With r2SCAN+rVV10 with HSE06 band edges, we obtain for R-3 NaBiO3(0001) on P63/mmc MoTe2(0001) a valence offset (film less substrate) of -2.06 eV and a conduction offset (film less substrate) of -0.632 eV. With r2SCAN+rVV10, we obtain for a cubic Laves phase MgCu₂ (100)/t-ZrO₂ (100) stack, coincidence cell 3 a shortest distance across of 1.94 Å and an interface dipole of 1.00 eV. Calculations on In0.75Ga0.25As0.5P0.5/In0.75Al0.25As0.375P0.625 on InP(001) with HSE06 with spin–orbit coupling yield an electron barrier from the first layer into the second of 0.334 eV, a hole barrier from the first layer into the second of 0.149 eV, a calculated first layer's gap of 0.960 eV and a calculated second layer's gap of 1.44 eV. With r2SCAN+rVV10 with HSE06 band edges, we obtain for rhombohedral Al₂O₃ (0001) covered by α-GaGeTe (0001) a valence offset (film less substrate) of 2.62 eV and a conduction offset (film less substrate) of -4.77 eV.